DFT results

Calculations on TaNaO$_{2}$ (P$\bar{6}$m2, #187) with r²SCAN yield a volume of 10.9 Å³ per atom.
With r2SCANh, we obtain for CuSiAsS (R3m, #160) a computed VBM–CBM gap of 0.96 eV.
With r²SCAN, we obtain for the (001) surface plane of Tl$_{2}$BaO (P4/nmm, #129) a surface energy per unit area of 0.20 J/m².
With r2SCAN with independent particles and HSE06's gap, where absorption reaches 1 per μm, we obtain for YSiHBrF3 (P2/m) a threshold energy hν for an absorption coefficient of 1 per micron of 3.20 eV.
Calculations on Lu4SiAsSe2 (I-4m2) with PBEsol yield a net spin moment of 0.00 μ_B/atom.
With r²SCAN, we obtain for Al3Ti4Ta2NbO20 (Cm) a shear modulus G of 118 GPa and an E-modulus of 298 GPa.
Calculations on Hg$_{5}$Ba$_{3}$ (P6$_{3}$/mcm, #193) with r²SCAN yield a middle principal plasma frequency normalised by the highest of 0.68, an α$_{sol}$ (flat surface) of 36 %, a visible light transmission (VLT) at 10 nm film thickness of 48 %, a negative of the ratio of the real to the imaginary part of the permittivity at 555 nm of 0.99, a 555 nm reflectivity of 60 % and a difference in reflectivity between polarization directions at a wavelength of 555 nm of 15 points.
With HSE06, we obtain for LaSiAsO$_{6}$ (P$\bar{6}$c2, #188) a computed smallest valence-to-conduction band separation at the same k-point of 6.47 eV.